| compound | space group | system | functional | γ_surf [J m-2] |
|---|---|---|---|---|
| Y₂Cu₁₇ (01-12) surface | No. 166 | - | r²SCAN | 1.60 |
| Hf₄NiGa (110) surface | No. 124 | treated as non-magnetic | GGA-PBEsol | 2.14 |